Computed values

MoSi2-type Al2Os, neutral V_Al defect, 27-atom supercell at -1.6% equibiaxial strain parallel to (001), Os-rich growth conditions by MACE-MPA-0+D3(BJ) (machine-learned potential) -> ΔE_f 1.6 eV
wurtzite AlN (P63mc), (10-10) surface, 10.8 Å film by HSE06@PBE -> VBM depth below vacuum 6.6 eV; vs experimental value: AlN (P63mc): ionisation energy = 9.5 eV (air-exposed epitaxial film, unchanged after sputter and anneal, synchrotron ARUPS)
Mo2WNb2 (R-3m, #166), (0001)-oriented surface, film thickness 4.6 Å by GGA-PBEsol -> E_vac − E_F 3.7 eV
Pt3SSe3Te2 (P3m1, #156), neutral Se_Te defect (site 2 of 2), 36-atom cell, chemical potentials of the pure elements by GGA-PBE (remark: doubtful: it includes the strain energy of another functional's geometry) -> ΔE_f -0.4 eV
alpha-quartz silicon dioxide (P3_221, #154), (0001)-oriented surface, film thickness 9.1 Å by GGA-PBEsol -> CBM depth below vacuum 4.7 eV; vs experimental value: SiO2 (phase not stated): electron affinity = 0.9 eV
MoLiC2 (R-3m, #166) by GGA-PBEsol -> density of states within about 0.2 eV of the Fermi energy 0.367 states/eV per atom, mean Fermi velocity ⟨v_F⟩ 4.432 10⁵ m/s
Sn2SiGeSe6S2, sheet by DFT-LDA -> CBM depth below vacuum 5.9 eV
GeBiInTe4 (R3m), sheet, 2 layers by rev-vdW-DF2 -> calculated E_g 0.0 eV
Al2O3 (aluminum oxide) (R3m, #160), (11-20)-oriented surface, film thickness 10.6 Å by PBE0@PBE -> calculated direct band gap 6.054 eV; vs experimental value: bulk Al2O3 (sapphire, R-3c): band gap = 8.86 eV (perpendicular orientation)
Co8Si2VGe (Pm, #6) by GGA-PBEsol -> calculated E_g 0.0 eV
ordered PtS0.5Se1.5 (Pm, #6), neutral V_S defect, 24-atom cell, chemical potentials of the pure elements by PET-MAD-S 1.6 (machine-learned potential) (remark: doubtful: it includes the strain energy of another functional's geometry) -> ΔE_f 1.9 eV
Si5C (I-4m2, #119), neutral V_Si defect (site 2 of 3), supercell of 54 atoms, under silicon-rich conditions by r²SCAN -> ΔE_f 1.3 eV